DFT results

the gas-phase dissociative electron attachment e⁻ + PbBr2 → PbBr⁻ + Br / ωB97M-V//ωB97X-D3(BJ) (remark: not checked against measurements) / thermodynamic threshold energy at 0 K: 1.53 eV
the gas-phase dissociative ionization e⁻ + ZnMe(OtBu) → ZnMe⁺ + OtBu + 2 e⁻ / ωB97M-V//ωB97X-D3(BJ) (remark: not checked against measurements) / thermodynamic threshold energy at 0 K: 11.08 eV
gas-phase dissociative electron attachment e⁻ + Hnacnac → nacnac⁻ + H, parent molecule: N,N'-dimethyl-2,4-pentanediimine (enamine), nacnac: the neutral radical of the N,N'-dimethyl-2,4-pentanediiminato ligand / ωB97M-V//ωB97X-D3(BJ) (remark: not checked against measurements) / thermodynamic threshold energy at 0 K: 2.16 eV
dissociative electron capture by gaseous HCS to give CS⁻ and atomic hydrogen / PBE0-D3(BJ)//ωB97X-D3(BJ) (remark: not checked against measurements) / thermodynamic threshold energy at 0 K: 2.09 eV
gas-phase dissociative electron attachment e⁻ + MoCpCl → MoCp + Cl⁻ / PBE0-D3(BJ)//ωB97X-D3(BJ) (remark: not checked against measurements) / thermodynamic threshold energy at 0 K: 1.76 eV
gas-phase negative ion formation via e⁻ + ZnCl(OAc) → Zn(OAc) + Cl⁻ / PBE0-D3(BJ)//ωB97X-D3(BJ) (remark: not checked against measurements) / thermodynamic threshold energy at 0 K: 0.86 eV
gas-phase electron-impact dissociative ionization Al(OAc) + e⁻ → OAc⁺ (rearranged) + Al + 2e⁻ / CCSD(T)//ωB97X-D3(BJ) (remark: not checked against measurements) / thermodynamic threshold energy at 0 K: 13.08 eV
dissociative electron attachment to gas-phase (LiH)2 yielding LiH⁻ and LiH / B2GP-PLYP-D3(BJ)//ωB97X-D3(BJ) (remark: not checked against measurements) / thermodynamic threshold energy at 0 K: 1.70 eV
the gas-phase dissociative ionization e⁻ + SeMe(SH) → SeMe⁺ + SH + 2 e⁻ / r²SCAN-D4//ωB97X-D3(BJ) (remark: not checked against measurements) / thermodynamic threshold energy at 0 K: 11.19 eV
gas-phase dissociative ionization e⁻ + ZnEt(OtBu) → Zn(OtBu)⁺ + C2H5 + 2 e⁻ / PBE0-D3(BJ)//ωB97X-D3(BJ) (remark: not checked against measurements) / thermodynamic threshold energy at 0 K: 10.81 eV
gas-phase dissociative ionization e⁻ + Si(iPr)F2 → SiF2⁺ + iPr + 2 e⁻ / PBE0-D3(BJ)//ωB97X-D3(BJ) (remark: not checked against measurements) / thermodynamic threshold energy at 0 K: 12.19 eV
gas-phase ion-pair formation e⁻ + SiHEt → SiEt⁺ + H⁻ + e⁻ / ωB97M-V//ωB97X-D3(BJ) (remark: not checked against measurements) / thermodynamic threshold energy at 0 K: 9.07 eV